{"compound": "Rb3NaSn4", "space_group": "#63", "method": "DFT (PBE)", "cell volume per atom [Å3/atom]": 41.3}
{"compound": "Sr4SeS3", "space_group": "#12", "method": "r²SCAN+rVV10", "cell volume per atom [Å3/atom]": 28.0}